First-principles data

Q: What does r2SCAN meta-GGA give for the point defect Cl_{O} (site 3 of 4) in monoclinic ZrHf3O8 (P2/m) (1-in-16 replacement) (remark: doubtful)?
A: The substitution energy is 4.69 eV.

Task: estimate the PET-OMat-S (machine-learned potential) result for the point defect Bi_{Ge} in rhombohedral CsGeBr3 (R3m) (1-in-7 replacement).
Answer: substitution energy 0.55 eV

Task: estimate the DFT-LDA result for the point defect In_{Si} (next to 4 Si) in cubic SnSi7 (P-43m) (1-in-28 replacement) (remark: doubtful: it includes the strain energy of another functional's geometry).
Answer: substitution energy 0.78 eV

Task: estimate the MACE-MPA-0 (machine-learned potential) result for the point defect Cu_{Mn} in L12 MnPt3 (Pm-3m) (1-in-8 replacement).
Answer: substitution energy 1.14 eV

Q: What does DFT (PBE) give for the point defect Ga_{Ge} in tetragonal Ge2SiN4 (I-42d) (1-in-8 replacement) (remark: doubtful: it includes the strain energy of another functional's geometry)?
A: The substitution energy is 0.72 eV.

Task: estimate the r2SCAN meta-GGA result for Cl substituting for Te (site 2 of 2) in Cd2Zn3S3Te2 (R3m) (1 in 8) (remark: doubtful).
Answer: substitution energy 0.50 eV

Q: What does PET-OMAD-S (machine-learned potential) give for In substituting for Cd in zinc-blende CdTe (F-43m) (1 in 16)?
A: The substitution energy is 0.37 eV.

Task: estimate the r2SCAN meta-GGA result for the point defect Ni_{Si} (14-fold site) in orthorhombic TiTaSi4 (F222) (1-in-24 replacement).
Answer: substitution energy 0.69 eV